First-principles data

formula, space group, system, theory, result, expt.
silver gallium telluride, P21/c, "(010) facet, 8.2 Å film", HISS+SOC, calculated lowest direct bandgap 2.206 eV, "bulk AgGaTe2 (chalcopyrite, I-42d): band gap = 1.35 eV"
Hg3SeTe2, Imm2, "Au_Hg center (next to 2 Se and 2 Te), 1 in 15", SevenNet-l3i5 (machine-learned potential), ΔE_sub 0.36 eV, -